Simulation summary

r²SCAN+rVV10 run on a free-standing (101) film of 8 cation layers cut from polar orthorhombic (Pca21) ZrO2, polar axis c, with 3 H2O taken up on each face and 1 × (H⁺ taken off on the positive face and H⁺ added on the negative face) per 37 Å² cell (remark: not checked against measurements) finished: d_1,2 (cation layers numbered from the P+ surface) = 1.654 Å, d_2,3 (cation layers numbered from the P+ surface) = 1.913 Å, d_3,4 (cation layers numbered from the P+ surface) = 1.791 Å, d_4,5 (cation layers numbered from the P+ surface) = 1.838 Å, d_5,6 (cation layers numbered from the P+ surface) = 1.821 Å, d_6,7 (cation layers numbered from the P+ surface) = 1.840 Å
r²SCAN+rVV10 run on a free-standing (001) film of 6 cation layers cut from monoclinic (P21/c) Hf0.5Zr0.5O2, Hf and Zr in alternate planes, at +3% biaxial strain, bare (remark: not checked against measurements) finished: mean interplanar spacing of cation planes 1 and 2 over both film surfaces, indexed from each surface inwards = 2.660 Å, mean interplanar spacing of cation planes 2 and 3 over both film surfaces, indexed from each surface inwards = 2.585 Å, mean interplanar spacing of cation planes 3 and 4 over both film surfaces, indexed from each surface inwards = 2.588 Å
r²SCAN+rVV10 run on free-standing HfO2 slab (parent phase: polar orthorhombic Pca21, orientation: (101), cation layers: 7), polar axis c, bare (remark: not checked against measurements; it may have no barrier to the lower form; only metastable) finished: d_1,2 (cation layers numbered from the P+ surface) = 1.364 Å, d_2,3 (cation layers numbered from the P+ surface) = 2.022 Å, d_3,4 (cation layers numbered from the P+ surface) = 1.758 Å, d_4,5 (cation layers numbered from the P+ surface) = 1.871 Å, d_5,6 (cation layers numbered from the P+ surface) = 1.939 Å, d_6,7 (cation layers numbered from the P+ surface) = 1.599 Å